cyclo[C(CH3)(SiCl3)CHCHCHCH] adsorbed on Si-terminated HfSi(210) (axes b < c < a) | detailed balance with unit sticking on rev-vdW-DF2 (remark: this method missed its lab check on binding energies) | log10 of the thermal desorption rate constant k_des in s⁻¹ at 200 °C: 6.1 | log10 of the thermal desorption rate constant k_des in s⁻¹ at 300 °C: 8.3 | log10 of the thermal desorption rate constant k_des in s⁻¹ at 400 °C: 9.8
amorphous InGaZnO_x (In/Ga/Zn molar ratio 2/1/1), Zn atom (neighbours O at 1.89, 1.91 and 2.06 Å; H at 1.66 Å; nearest metal In at 2.88 Å; 1.66 Å from the defect) at an O vacancy with one H 3.4 Å away (charge -1; as H on metal; the missing O was bonded to 3 In and 1 Zn; the metals nearest to the vacant site are Ga at 1.6 Å, In at 1.7 Å, In at 2.4 Å, Zn at 3.0 Å and In at 3.6 Å) | r2SCAN (remark: not checked against measurements; a learned potential made the glass; metals trap two of the electrons, and in HSE06 such forms are almost never as stable as charge +1; without the cell's charged background, about 0.2 eV higher per unit of positive charge; with the core hole its sign may differ) | initial-state Zn 1s core-level binding energy shift relative to the Zn average in the defect-free film: 0.55 eV | initial-state zinc 1s core-electron binding energy minus that of the same atom without the defect: 0.66 eV